vdW-DF-C09 predicts that a Li2TlCl3(010) slab (Immm, #71) (12.8 Å thick) has an E_vac − E_VBM of 6.19 eV.

PBEsol+D3 predicts that an Ag2CdGeSeTe3(010) slab (Cm, #8) (4.4 Å thick) has an E_vac − E_VBM of 5.04 eV.

rev-vdW-DF2 predicts that a CuIrS2(11-20) slab (R-3m, #166) (14.3 Å thick) has an E_vac − E_VBM of 5.33 eV.

PBEsol gives the (100) surface of KNaMoO2F4 (P4/nmm) (12.0 Å film) (remark: doubtful: the cells may differ in a second way, such as a distortion that only some of them made, so their differences needn't come from the stated change) an E_vac − E_VBM of 7.06 eV.

r2SCAN+D3(BJ) gives a sheet of Hf2Se3Te (Pm) (1 layer) an E_vac − E_VBM of 5.24 eV.

BEEF-vdW predicts that a Sr3BeN2O(110) slab (P4/mmm, #123) (10.6 Å thick) has an E_vac − E_VBM of 3.08 eV.

optPBE-vdW gives a neutral S-on-Se antisite defect in a sheet of ordered PtS1.5Se0.5 (36-atom supercell) (remark: doubtful) an E_vac − E_VBM of 6.29 eV.

r2SCAN gives the (100) surface of BeZn3S4 (I-42m) (5.2 Å film) an E_vac − E_VBM of 6.40 eV.

HSE06 predicts that a Cs2PoI6(111) slab (Fm-3m, #225) (20.3 Å thick) has an E_vac − E_VBM of 6.46 eV.

r2SCAN+D3(BJ)-ATM gives an Ag2SiAs2(110) slab (I-42d, #122) (12.0 Å thick) an E_vac − E_VBM of 5.17 eV.

HSE06+D3 gives a nanosheet of CuC3NH4I (P-1, #2) (1 ML) an E_vac − E_VBM of 5.09 eV.

HSE06 predicts that the (001) surface of YScInN3 (P4/nmm) (13.9 Å film) has an E_vac − E_VBM of 3.66 eV.

rev-vdW-DF2 gives a nanosheet of BiSbS3 (C2/m, #12) (1 ML) an E_vac − E_VBM of 6.38 eV.

HSE03 gives a TlAsTe2(11-20) slab (R3m, #160) (8.3 Å thick) an E_vac − E_VBM of 4.88 eV.

HSEsol gives a Ca2CdAsSb(100) slab (Cmc21, #36) (6.6 Å thick) an E_vac − E_VBM of 4.38 eV.

r2SCAN+D3(BJ) predicts that a nanosheet of ordered W0.2Mo0.8SSe (Cm, #8) (2-layer slab) (remark: doubtful) has an E_vac − E_VBM of 5.56 eV.

r2SCAN predicts that an AuSnSb2(110) slab (I-42d, #122) (9.0 Å thick) has an E_vac − E_VBM of 4.61 eV.

TM predicts that a (100) slab of Ca4GeS5 (slab thickness of about 9 Å, indexed in the ordered cell, Ca atoms nearest the surface replaced with Cd) has an E_vac − E_VBM of 5.07 eV.

r2SCAN predicts that a ScBiO4(001) slab (P2/c, #13) (5.3 Å thick) has an E_vac − E_VBM of 7.31 eV.

r2SCAN+D3(BJ) predicts that a nanosheet of SbS2 (C2/m, #12) (1 ML) has an E_vac − E_VBM of 5.56 eV.

LDA predicts that a Ba5Bi2O2(001) slab (C2/m, #12) (15.5 Å thick) has an E_vac − E_VBM of 1.95 eV.

r2SCAN predicts that a Li2UTe3(010) slab (C2/m, #12) (12.7 Å thick) has an E_vac − E_VBM of 4.78 eV.

HSE06 gives an AlSiP3(100) slab (Pnma, #62) (8.8 Å thick) (remark: doubtful: the cells may differ in a second way, such as a distortion that only some of them made, so their differences needn't come from the stated change) an E_vac − E_VBM of 5.23 eV.

MGGAC predicts that a Ra2PdO3(010) slab (Immm, #71) (8.2 Å thick) has an E_vac − E_VBM of 3.01 eV.

PBEsol gives a BeCd2SeTe2(100) slab (I-4m2, #119) (6.4 Å thick) an E_vac − E_VBM of 5.12 eV.

r2SCAN gives an ordered Rb0.5K2.5P(11-20) slab (P3m1, #156) (8.5 Å thick) an E_vac − E_VBM of 2.09 eV.

PBEsol gives an ordered Cd0.8Zn0.2Se(11-20) slab (R3m, #160) (4.2 Å thick) an E_vac − E_VBM of 5.75 eV.

HISS gives a NaYTl2Cl6(11-20) slab (R-3, #148) (15.0 Å thick) an E_vac − E_VBM of 7.98 eV.

r2SCAN+D3(BJ) gives a nanosheet of CuSe2Cl (P21/c, #14) (5-layer slab) an E_vac − E_VBM of 5.70 eV.

PBEsol predicts that the (110) facet of cobalt monoboride (CoB) (Pnma, #62) (6.5 Å thick) has an E_vac − E_VBM of 5.24 eV.

r2SCAN gives the (100) surface of stannite CuZn2InS4 (I-42m) (13.6 Å film) an E_vac − E_VBM of 5.24 eV.

PBEsol predicts that a CsLuTe2(11-20) slab (P63/mmc, #194) (4.4 Å thick) has an E_vac − E_VBM of 4.85 eV.